DFT results

Formula & Symmetry & Theory & Volume [Å³/atom] \\
\hline
RhIr2Te6 & C2/m, No. 12 & r2SCAN meta-GGA & 24.2 \\
FeRh4Ga3 & P4/mmm, No. 123 & r2SCAN meta-GGA & 13.4 \\